Simulation summary

Formula, Symmetry, Method, Mean net atomic charge of Sr from Bader analysis [e], Mean net atomic charge of Ir from Bader analysis [e], Mean net atomic charge of Al from Bader analysis [e], Mean net atomic charge of Si from Bader analysis [e]
AlIr2SiSr2, P4mm, r2SCAN, 1.26, -1.89, 0.86, 0.40